First-principles data

Formula, Symmetry, System, Functional, Result, expt.
AlGaBi2, P-4m2, -, GGA-PBEsol, density 7.918 g/cm³; average nearest-neighbor distance 2.884 angstrom; length of lattice vector a 4.376 angstrom; lattice parameter c 5.637 angstrom; average distance from the Al site to its 12 nearest neighbors 3.442 angstrom, -
monoclinic LiAuH2O2, Pm, -, GGA-PBEsol, density 6.510 g/cm³; average nearest-neighbor distance 1.360 angstrom; length of lattice vector a 3.786 angstrom; unit-cell edge length b 3.029 angstrom; lattice parameter c 5.329 angstrom; lattice parameter β (conventional cell) 96.66 °, -
hexagonal WPb2, P6222, -, r²SCAN, density 14.94 g/cm³; average nearest-neighbor distance 2.970 angstrom; length of lattice vector a 5.517 angstrom; lattice parameter c 7.567 angstrom; average distance from the Pb site to its 10 nearest neighbors 3.108 angstrom, -
rock-salt SnTe, Fm-3m, -, GGA-PBEsol, density 6.621 g/cm³; average nearest-neighbor distance 3.138 angstrom; length of lattice vector a 6.275 angstrom; average distance from the Te site to its 6 nearest neighbors 3.138 angstrom, "density = 6.445 g/cm³ (cubic, 298 K), a = 6.303 Å (rock salt, 300 K)"
rhombohedral ZrTi2Ta2N5, R3m, -, r²SCAN, density 9.790 g/cm³; average nearest-neighbor distance 2.171 angstrom; length of lattice vector a 3.087 angstrom; lattice parameter c 38.15 angstrom; average distance from the Ta site to its 6 nearest neighbors 2.194 angstrom, -
Mg2HfSiP4, I-4, at 10 GPa, GGA-PBEsol, density 5.109 g/cm³; average nearest-neighbor distance 2.409 angstrom; average distance from the Hf site to its 4 nearest neighbors 2.732 angstrom, -
trigonal YAl7N8, P3m1, -, GGA-PBE, density 3.531 g/cm³; average nearest-neighbor distance 1.926 angstrom; length of lattice vector a 3.194 angstrom; lattice parameter c 20.74 angstrom; average distance from the Y site to its 4 nearest neighbors 2.174 angstrom, -
trigonal WCo2Cu, P3m1, -, GGA-PBEsol, density 12.37 g/cm³; average nearest-neighbor distance 2.480 angstrom; length of lattice vector a 2.620 angstrom; lattice parameter c 8.246 angstrom; average distance from the W site to its 12 nearest neighbors 2.635 angstrom, -